At the PBE+D3(BJ) level, trigonal ordered NbTe1.5Se0.5 (P3m1, No. 156) shows a density of 7.555 g/cm³, a mean distance to the nearest neighbour of 2.717 Å, a lattice constant a of 3.578 Å, a lattice constant c of 12.84 Å and a mean distance from the Te site to its 3 nearest neighbours of 2.777 Å. According to r²SCAN, orthorhombic ordered GaP0.5As0.5 (Pmn2_1, No. 31) has a density of 4.752 g/cm³, a mean distance to the nearest neighbour of 2.380 Å, a lattice constant a of 3.930 Å, a lattice constant b of 7.865 Å, a lattice constant c of 5.547 Å and a mean distance from the Ga site to its 4 nearest neighbours of 2.406 Å. According to DFT-LDA, Cd2SeTe (R3m) has a density of 5.938 g/cm³, a mean distance to the nearest neighbour of 2.653 Å, a lattice constant a of 4.402 Å, a lattice constant c of 21.57 Å and a shortest distance from Cd to another atom of 2.605 Å. At the GGA-PBEsol level, cubic BaFeO3 (ε_biax = -1% in the (001) plane) shows a density of 6.879 g/cm³, a mean distance to the nearest neighbour of 2.093 Å, a shortest distance from Fe to its first shell of neighbours of 1.926 Å, a longest distance from Fe to its first shell of neighbours of 1.962 Å and a strain normal to the (001) plane of 0.858 %. When unstrained BaFeO3 (perovskite type) is measured, the density is 6.303 g/cm³ (X-ray cell volume). At the GGA-PBEsol level, orthorhombic W2TeS6O3 (Cmmm, No. 65) shows a density of 4.537 g/cm³, a mean distance to the nearest neighbour of 2.130 Å, a lattice constant a of 9.196 Å, a lattice constant b of 15.28 Å, a lattice constant c of 3.831 Å and a mean distance from the Te site to its 2 nearest neighbours of 1.916 Å. According to GGA-PBEsol, orthorhombic ordered SnS0.75Se0.25 (Cmmm, No. 65) has a density of 5.555 g/cm³, a mean distance to the nearest neighbour of 2.876 Å, a lattice constant a of 8.191 Å, a lattice constant b of 11.58 Å, a lattice constant c of 4.096 Å and a mean distance from the Sn site to its 6 nearest neighbours of 2.896 Å. According to r²SCAN, CaVO3 (Cmcm) has a density of 2.748 g/cm³, a mean distance to the nearest neighbour of 1.893 Å, a lattice constant a of 5.496 Å, a lattice constant b of 11.45 Å, a lattice constant c of 5.342 Å and a mean distance from the Ca site to its 5 nearest neighbours of 2.301 Å. In the lab, CaVO3 (perovskite type, Pnma) shows a density of 4.291 g/cm³ (X-ray cell volume). At the GGA-PBEsol level, cubic Hg3PO4Br (P2_13, No. 198) shows a density of 8.691 g/cm³, a mean distance to the nearest neighbour of 1.931 Å, a lattice constant a of 8.404 Å and a mean distance from the Br site to its 3 nearest neighbours of 2.837 Å. At the GGA-PBE level, TaVS5 (I4mm) shows a density of 2.918 g/cm³, a mean distance to the nearest neighbour of 2.236 Å, a lattice constant a of 6.320 Å, a lattice constant c of 11.18 Å and a mean distance from the S site to its 2 nearest neighbours of 2.290 Å. According to GGA-PBEsol, cubic Ba2TiSnO6 (Fm-3m, No. 225) (ε_biax = +1.6% in the (001) plane) has a density of 6.586 g/cm³, a mean distance to the nearest neighbour of 2.166 Å, a shortest distance from Ti to its first shell of neighbours of 1.948 Å, a longest distance from Ti to its first shell of neighbours of 2.004 Å and a strain normal to the (001) plane of -1.018 %. According to GGA-PBEsol, monoclinic ordered Ga0.5Al0.5N (Cm, No. 8) (ordered Cm structure with 44% unlike-atom pairs) has a density of 4.745 g/cm³, a mean distance to the nearest neighbour of 1.908 Å, a lattice constant a of 11.55 Å, a lattice constant b of 3.147 Å, a lattice constant c of 7.457 Å and a β of the conventional cell of 105.0 °. According to GGA-PBE, trigonal Li3Ta2NbO9 (P-3m1, No. 164) has a density of 5.498 g/cm³, a mean distance to the nearest neighbour of 2.055 Å, a lattice constant a of 5.572 Å, a lattice constant c of 6.962 Å and a mean distance from the Li site to its 12 nearest neighbours of 2.781 Å. At the PBE+D3(BJ) level, ScB5N6 (P-6m2) shows a density of 2.487 g/cm³, a mean distance to the nearest neighbour of 1.587 Å, a lattice constant a of 2.748 Å, a lattice constant c of 18.69 Å and a mean distance from the Sc site to its 3 nearest neighbours of 1.586 Å. At the GGA-PBE level, tetragonal CuS (P4_2/mmc, No. 131) shows a density of 4.342 g/cm³, a mean distance to the nearest neighbour of 2.302 Å, a lattice constant a of 3.488 Å, a lattice constant c of 6.011 Å and a mean distance from the S site to its 4 nearest neighbours of 2.302 Å. As measured, CuS (covellite, P63/mmc) has a density of 4.76 g/cm³ (natural, 0.14% Fe, 0.11% insoluble). At the GGA-PBEsol level, ScNiZn2 (Fm-3m) shows a density of 6.874 g/cm³, a mean distance to the nearest neighbour of 2.639 Å, a lattice constant a of 6.096 Å and a mean distance from the Sc site to its 8 nearest neighbours of 2.639 Å. At the GGA-PBEsol level, BaB6 (Pm-3m) (-1.2% biaxial strain in the (110) plane) shows a density of 4.483 g/cm³, a mean distance to the nearest neighbour of 1.915 Å, a shortest distance from B to its first shell of neighbours of 1.707 Å, a longest distance from B to its first shell of neighbours of 1.774 Å and a strain normal to the (110) plane of 0.503 %. Measurements on unstrained BaB6 (Pm-3m) find a density of 4.32 g/cm³. At the r²SCAN+rVV10 level, monoclinic HfSn2S3Se3 (Cm, No. 8) shows a density of 5.608 g/cm³, a mean distance to the nearest neighbour of 2.597 Å, a lattice constant a of 19.49 Å, a lattice constant b of 3.722 Å, a lattice constant c of 6.115 Å and a β of the conventional cell of 90.98 °. According to r²SCAN, orthorhombic ordered In0.4Ga0.4Al0.2P (C222, No. 21) has a density of 4.086 g/cm³, a mean distance to the nearest neighbour of 2.412 Å, a lattice constant a of 5.624 Å, a lattice constant b of 28.33 Å and a lattice constant c of 5.621 Å. At the PBE+D3(BJ) level, trigonal ordered AlTe0.5Se0.25S0.25 (P3, No. 143) shows a density of 3.719 g/cm³, a mean distance to the nearest neighbour of 2.499 Å, a lattice constant a of 6.673 Å and a lattice constant c of 16.47 Å. At the GGA-PBEsol level, B2 MnPd (Pm-3m) (-1% uniaxial strain along [001]) shows a density of 9.401 g/cm³, a mean distance to the nearest neighbour of 2.646 Å, a shortest distance from Pd to its first shell of neighbours of 2.646 Å, a longest distance from Pd to its first shell of neighbours of 2.646 Å and a mean transverse strain of 0.727 %. According to GGA-PBE, MnCoPdPt (Pmm2) (remark: not the ground state) has a density of 12.21 g/cm³, a mean distance to the nearest neighbour of 2.668 Å, a lattice constant a of 2.769 Å, a lattice constant b of 3.717 Å, a lattice constant c of 5.488 Å and a mean distance from the Pt site to its 12 nearest neighbours of 2.706 Å. According to GGA-PBE, Ga2PSb (P-4m2) has a density of 4.822 g/cm³ and a mean distance to the nearest neighbour of 2.496 Å. At the GGA-PBEsol level, tetragonal CuAgBr2 (P-4m2, No. 115) shows a density of 5.488 g/cm³, a mean distance to the nearest neighbour of 2.484 Å, a lattice constant a of 4.051 Å, a lattice constant c of 6.107 Å and a mean distance from the Br site to its 4 nearest neighbours of 2.541 Å. At the r²SCAN level, CoRhAs (P-62m) shows a density of 9.435 g/cm³, a mean distance to the nearest neighbour of 2.415 Å, a lattice constant a of 6.353 Å, a lattice constant c of 3.576 Å and a mean distance from the Co site to its 11 nearest neighbours of 2.734 Å.